{"compound": "unsupported 2-cation-layer Hf0.5Zr0.5O2 (111) slab cleaved from the centrosymmetric orthorhombic Pbcn phase", "system": "bare slab with cations ordered in alternating Hf and Zr planes, Miller indices for a 4.9 × 5.7 × 5.2 Å cell", "method": "r2SCAN on r2SCAN+rVV10 geometries", "remark": "not checked against measurements; it may have no barrier to the lower form; only metastable", "surface energy (mean of both faces) [J/m^2]": 1.37, "abs. face-to-face vacuum-level offset [eV]": 0.21}
{"compound": "single Sb adatom at a close-packed step on the Ag(100) surface", "method": "r2SCAN+rVV10", "E_step − E_terrace (adatom at the lower step edge) [eV]": -0.203}
{"compound": "the aqueous cleavage of the Si-N bond of Si(NHSiH3)2(NH2)-NHSiH3 (a cluster model of silicon nitride) by F⁻ with NH4⁺", "system": "3 further explicit waters, etchant at 1 mol/L, its parts already together, associative path", "method": "ωB97M-V/SMD//B3LYP-D4", "remark": "this method missed its lab check; in ωB97M-V/SMD it lies below a neighboring minimum, so is no barrier from that side", "ΔG of TS2 vs. separated reactants (H transfer, 25 °C) [kJ/mol]": 32.8}
{"compound": "beta-Ga2O3", "space_group": "C2/m", "system": "Ti on Ga's site next to a vacancy of Ga, charge -2, on the Ga site with 4 O at 1.84 to 1.87 Å, atom: Ti with 6 O at 1.92 to 1.99 Å, part of the defect", "method": "PBEsol ΔSCF on r2SCAN geometries", "remark": "such values missed their lab check, which had only other elements; less sure, as charge may have moved towards the hole", "Ti 2p core-level binding energy shift relative to substitutional Ti on the Ga site in charge state +1 [eV]": -1.60}